Calculations on the reaction Ir(MeCp)(chd)* → Ir(MeCp)* + chd* on Ir(211) (chd: 1,3-cyclohexadiene) with harmonic transition-state theory on optB88-vdW//rev-vdW-DF2 (remark: the same calculation in rev-vdW-DF2 missed its lab check on barriers; an adsorbate's ring lies on the surface, and has nearly left its metal; DFT didn't follow the whole path; an earlier saddle may be higher) yield a log₁₀ of the forward rate constant kf (s⁻¹) at 200 °C of 7.2, a log₁₀ of the forward rate constant kf (s⁻¹) at 300 °C of 8.2 and a log₁₀ of the forward rate constant kf (s⁻¹) at 400 °C of 8.9.
With B3LYP-D4/C-PCM, we obtain for the second transition state in the aqueous cleavage of the In-P bond of In(OH)2(H2O)-PH2 (a cluster model of InP) by OH⁻ (no further explicit waters, etchant at 1 mol/L, hydrolysis; at this point: H transfer) a d(In–P) for the bond to the leaving group of 4.112 Å and an unsigned wavenumber of the imaginary mode of 904 cm-1.
With HSE06 ΔSCF on r²SCAN+rVV10 geometries, we obtain for a C atom (in C6H14N; bonded to 3 H and C; one of 4 alike) of the adsorbed product of the step SiH3(NiPr2) → SiH3* + NiPr2* on bare rutile-phase TiO2 (110) substrate (coverage 0.87 per nm²) (remark: its lab check passed, but had no case like this; the product may have lower forms) a C 1s core-level binding energy (CLBE, from the surface's pre-adsorption vacuum level, aligned to one measured peak) of 289.99 eV.
With ωB97M-V//ωB97X-D3(BJ), we obtain for the gas-phase oxidative addition of CH3CH2I to Rh(Me-amd)(CO), giving Rh(Me-amd)(C2H5)I(CO) (Me-amd: N,N'-dimethylacetamidinate) (remark: this method missed its lab check on transition metals' reaction enthalpies) an enthalpy of reaction at 298 K of -169.9 kJ/mol, a reaction free energy ΔG at 100 °C and 1 bar of -99.6 kJ/mol, a reaction free energy ΔG at 200 °C and 1 bar of -80.0 kJ/mol, a reaction free energy ΔG at 300 °C and 1 bar of -60.4 kJ/mol and a reaction free energy ΔG at 400 °C and 1 bar of -40.9 kJ/mol.
Calculations on Cr at the Σ9 (221)[1-10] symmetric tilt grain boundary in bcc Mo (one solute atom per 0.89 nm²) with r2SCAN (remark: this method missed its lab check) yield a segregation energy at the most stable site, relative to a substitutional site in bulk Mo (negative = favorable segregation) of -0.91 eV.
With ωB97X-D3(BJ), we obtain for the gas-phase insertion reaction of GeH2 with SiCl(CH3)3 giving CH3Si(CH3)2GeH2Cl a Hirshfeld charge at the Si center of the product of 0.31 e and a Hirshfeld charge at the Ge center of the product of 0.23 e.
With PBEsol, we obtain for Pca2₁ Hf0.5Zr0.5O2 with Mg on 3.12% and Ta on 6.25% of the cation sites (stress-free, one quasi-random Zr15Hf14Ta2MgO64 cell, lowest unconstrained path found for polarization reversal in 32 formula units) (remark: not checked against measurements) a transition-state energy for polarization switching, relative to the initial polar state of 49.8 meV per formula unit.
Calculations on a single oxygen atom on the (111) face of rhodium with PBEsol (remark: the same calculation in r2SCAN+rVV10 missed its lab check on barriers) yield a ΔE_hop, easy direction of 0.524 eV.
With r²SCAN with HSE06 band edges, we obtain for Rh at the Ti position (Rh_Ti) in tetragonal perovskite PbTiO3 (remark: a charge may not be stable; a lower state may be missing) a minimum stable charge q_min of -3 e.
With r2SCAN, we obtain for the C-W pair (C_O–W_Hf) in ordered Hf0.5Zr0.5O2 in Pc (polar orthorhombic phase, Hf and Zr in alternate (001) planes, charge 0, on the O site with 2 Hf at 2.04 to 2.13 Å and 1 Zr at 2.17 Å, atom: Hf with 6 O at 2.04 to 2.24 Å and 1 C at 2.28 Å, 2.3 Å from the defect) a ground-state partial charge on hafnium from Bader analysis of 2.59 e and a change in Hf Bader charge relative to the perfect crystal of -0.07 e.
With r²SCAN with half a core hole, we obtain for an O atom (neighbours Zn at 1.88 Å (which has 4 O), Zn at 1.95 Å (4 O), Zn at 1.96 Å (4 O)) in amorphous In-Zn oxide (In:Zn = 1:3) (defect-free, quenched sample 5, 1 eV broadening, energy scale calibrated to ZnO's measured peak) (remark: not checked against measurements; a learned potential made the glass) an oxygen K-edge photoabsorption cross section at peak 1 of 3 of 1.20 Mb, an O K-edge XAS peak cross-section (peak 2 of 3) of 0.66 Mb and an absolute height of the 3rd of 3 oxygen K-edge absorption peaks of 0.60 Mb.
With r2SCAN, we obtain for an isolated 2.97 nm thick (112) slab of Al3 Ti1 in I4/mmm (D022 structure, 13 atomic layers, 300 K, current along [11-1], by projection on atomic spheres) (remark: magnetic here, unlike the bulk, perhaps spuriously; functionals differ widely on its moments) a ballistic conductance projected onto layer 13 from the top (Al + Ti), normalized to the total of 10.2 %.